[transition-state theory on r²SCAN+rVV10] a-Al2O3 with a surface OH coverage of 7.2 per nm², MoO2Cl2 adsorbed on a full inhibitor layer of butylamine (bound by BuNH2 + OH* → C4H10N* + H2O; 3.6 per nm²), simulation cell cross-section 1.11 nm² (remark: not checked against measurements; one patch of a glass that a learned potential made; the slab has a lower form; with estimated vibrations): Arrhenius activation energy of molecular desorption (400 °C) = 0.96 eV, log10 of the prefactor of molecular desorption in s⁻¹ (400 °C) = 17.8, log10 of the rate constant of molecular desorption in s⁻¹ (250 °C) = 8.4, log10 of the rate constant of molecular desorption in s⁻¹ (400 °C) = 10.5, log10 of the rate constant of molecular desorption in s⁻¹ (550 °C) = 11.8
[ωB97M(2)//PBE0-D3(BJ)] gas-phase reaction TiCp(NMe2)3 + H2 → TiH(NMe2)3 + CpH (remark: not checked against measurements): activation enthalpy at 298 K (one step, from separated reactants) = 210.3 kJ/mol
[ωB97M-V//ωB97X-D3(BJ)] the gas-phase dissociation SiBr2⁺ → SiBr + Br⁺ (remark: not checked against measurements): dissociation energy at 0 K = 6.13 eV
[r²SCAN+rVV10] wurtzite AlN co-doped with Mg (8.33% of cation sites) and Hf (8.33% of cation sites), (0001) film, equibiaxial strain +3%, one SQS realization, cell contents Al40Mg4Hf4N48: density = 3.942 g/cm³, effective polar phonon frequency (perpendicular to c) = 600 cm-1, effective polar phonon frequency (along c) = 508 cm-1
[HSE06 hybrid DFT] Si2N2O (Cmc21), vacancy of N next to a vacancy of Si, charge +1, spin 1, about C1 symmetry, nucleus: N with 2 Si at 1.72 Å, with the most spin: net p spin on the atom (in its PAW sphere) = 0.540 electrons
[DFT (PBEsol)] Cu2ScSi2 (I4/mmm), relaxed using the r2SCAN functional: product ρλ of resistivity and mean free path (constant mean free path, along a) = 18.2 ×10⁻¹⁶ Ω m², product ρλ of resistivity and mean free path (constant mean free path, along c) = 18.2 ×10⁻¹⁶ Ω m², product ρλ of resistivity and mean free path (constant mean free path, from the conductivity's mean over directions) = 18.2 ×10⁻¹⁶ Ω m²
[ωB97M-V/SMD//B3LYP-D4 with 12 explicit outer waters] aqueous equilibrium [TaO(OH)4(H2O)]⁻ + C3H4O4 ⇌ [TaO(C3H2O4)(OH)2(H2O)]⁻ + 2 H2O, ligand, in any protonation state: malonate (remark: not checked against measurements, and ωB97M-V/SMD's mean absolute error on binding constants is 1.8 log units): log10 of the equilibrium constant at 25 °C = 10.0, standard Gibbs energy of reaction at 25 °C = -57.2 kJ/mol
[DD-PBE0 + transition-state theory with r²SCAN prefactors] interstitial molecular H2 in amorphous In-Ga-Zn-O with In:Ga:Zn of 2:1:1, mean over sites beside voids (remark: a learned potential made the glass; not checked against measurements): log10 of the lowest-barrier hop's rate per second (charge 0, from H2 to one H on metal and a hydroxyl, at 100 °C) = 5.7, log10 of the lowest-barrier hop's rate per second (charge 0, from H2 to one H on metal and a hydroxyl, at 250 °C) = 7.5, log10 of the lowest-barrier hop's rate per second (charge 0, from H2 to one H on metal and a hydroxyl, at 400 °C) = 8.5
[LAK on r²SCAN geometries] amorphous-phase InGaZnO4, Zn atom (bonded to 3 O; to 4 O without the defect; 1.73 Å from the defect) at an O vacancy (charge 0; the missing O was bonded to 1 In, 1 Ga and 2 Zn; nearest metals Ga at 1.5 Å, Zn at 1.7 Å, In at 2.3 Å, Zn at 2.6 Å and Zn at 3.3 Å) (remark: such values missed their lab check; a learned potential made the glass): quadrupole coupling C_Q of ⁶⁷Zn = 12.0 MHz
[harmonic transition-state theory on r²SCAN+rVV10//rev-vdW-DF2] surface reaction CH2C(CH)N_ads → CHC(CH)N_ads + H_ads on single-crystal Mo(111) (remark: the same calculation in rev-vdW-DF2 missed its lab check on barriers): log10 of the forward rate constant in s⁻¹ (200 °C) = 4.7, log10 of the forward rate constant in s⁻¹ (300 °C) = 6.1, log10 of the forward rate constant in s⁻¹ (400 °C) = 7.2, log10 of the backward rate constant in s⁻¹ (300 °C, per site at unit coverages) = 2.8
[HSE06 on r²SCAN geometries] non-crystalline In–Ga–Zn oxide with [In]:[Ga]:[Zn] = 2:1:2, In atom (bonded to 5 O; 3.89 Å from the defect) at an O vacancy holding one H (charge +1; as H on metal; the missing O was bonded to 3 In and 1 Ga; nearest metals Ga at 1.9 Å, In at 2.2 Å, In at 2.4 Å, In at 2.5 Å and Ga at 3.4 Å) (remark: such values missed their lab check, which had only other elements; a learned potential made the glass): quadrupole coupling C_Q of ¹¹⁵In = 283 MHz
[RPBE//PBE0-D3(BJ)] the gas-phase reaction AlH2(iPr-amd) → AlH2(CH3) + CH3CH(CH3)NC(CH3)NCHCH3, iPr-amd: N,N'-diisopropylacetamidinate (remark: the same calculation in ωB97M-V missed its lab check on main-group barriers; a bond opens before this saddle, over an unknown barrier): activation enthalpy at 298 K (one step) = 207.2 kJ/mol